First-principles data

Mg2Zn2TeSe3 (Fmm2) (under biaxial strain of -1.5% in the (001) plane) was studied in PBE, where its lattice constant a equals 8.308 Å, its lattice constant b equals 8.347 Å, its lattice constant c equals 12.21 Å, its density equals 4.266 g/cm³, its mean distance to the nearest neighbour equals 2.539 Å and its shortest distance from Zn to its first shell of neighbours equals 2.489 Å. InLiO (P4/mmm) was studied in r2SCAN+D3(BJ), where its density of states within about 0.2 eV of the Fermi level equals 0.129 states/eV per atom. TaVN2 (P4/mmm) was studied in r2SCAN (remark: doubtful), where its mean Fermi velocity equals 4.276 10⁵ m/s. FeB-type titanium monosilicide (uniaxial [001] strain of +2%) was studied in r2SCAN, where its density of states within about 0.2 eV of the Fermi level equals 0.295 states/eV per atom, its energy relative to the unstrained cell equals 5.247 meV/atom and its uniaxial stress, positive in tension equals 5.512 GPa.